Simulation summary

Calculations on the (101) facet of tetragonal Pt-Ag-Ga compound Pt2AgGa2 [No. 127] (film 10.5 angstroms in thickness) with HISS yield a workfunction of 4.58 eV.
With HSE06+D3(BJ), we obtain for substitutional Nb on the Ta site in triclinic Ta2Pt3S2Se8 [No. 2] (1-in-4 replacement) a density of states N(E) averaged over approximately E_F ± 0.4 eV of 0.180 states/eV per atom.
With DFT (r2SCAN), we obtain for the (110) facet of tetragonal Co-Ni-Cu compound CoNiCu3 [No. 107] (film 5.3 angstroms in thickness) a γ_surf of 2.04 J m-2.
With hybrid DFT (HSE06), we obtain for the (100) facet of orthorhombic Ti3Pt2NiSi3 (titanium platinum nickel silicide) [No. 44] (film 8.1 angstroms in thickness) (remark: doubtful: it includes the strain energy of another functional's geometry) a γ_surf of 2.40 J m-2.
Calculations on the (001) facet of tetragonal Na4SnSe4 (sodium tin selenide) [No. 114] (film 10.9 angstroms in thickness) with WC yield a theoretical lowest direct band-gap energy E_dir of 1.655 eV.
Calculations on a neutral Ge vacancy in HfCuGeSi [P4/nmm] (32-atom cell) with DFT (PBEsol) yield a density of states N(E) averaged over approximately E_F ± 0.4 eV of 0.379 states/eV per atom.
Calculations on the (10-10) facet of hexagonal Ti-Co-Ga compound Ti3Co2Ga3 [No. 189] (film 11.4 angstroms in thickness) with PBEsol+DMFT yield a largest persistent d-electron local moment in the paramagnet of 0.188 μ_B, a maximum instantaneous local moment of a d shell of 1.643 μ_B and a quasiparticle mass renormalisation of 1.249.
With BEEF-vdW, we obtain for the (11-20) facet of rhombohedral Ga3AlP2Sb2 [No. 160] (film 10.2 angstroms in thickness) (remark: doubtful: it includes the strain energy of another functional's geometry) a γ_surf of 0.48 J m-2.
Calculations on substitutional Au on the Rh site (site 2 of 2) in hexagonal Hf-Nb-Rh compound HfNbRh6 [No. 187] (1-in-18 replacement) with DFT (r2SCAN) yield a substitutional energy of 0.40 eV.
With DFT (r2SCAN), we obtain for monoclinic In4Al2P2SbAs3 [No. 6] a conduction-band effective mass of 0.06 m_0.
Calculations on monoclinic In3GaSbAs3 [No. 6] with hybrid DFT (HSE06) yield a theoretical band gap of 0.31 eV.
Calculations on the (11-20) facet of trigonal PdNi3GeSi [No. 156] (film 7.9 angstroms in thickness) with DFT (PBEsol) yield a γ_surf of 1.64 J m-2.
With DFT (r2SCAN), we obtain for orthorhombic InGeI3 [No. 63] a theoretical largest energy gap near the Fermi level of 1.798 eV and a theoretical HOMO-LUMO energy gap ΔE_HL of 1.798 eV.
With SG4, we obtain for Ge substituting for Si in FeSi [Pm-3m] (1 in 16) a density of states N(E) averaged over approximately E_F ± 0.4 eV of 0.500 states/eV per atom.
Calculations on tetragonal La5As4Bi [No. 139] with PET-OMat-S (machine-learned potential) yield a bulk elastic modulus of 60 GPa.
Calculations on the (100) facet of monoclinic PbCuF4 (lead copper fluoride) [No. 12] (film 11.7 angstroms in thickness) with optPBE-vdW yield a maximum atom-resolved spin moment of 0.680 μ_B.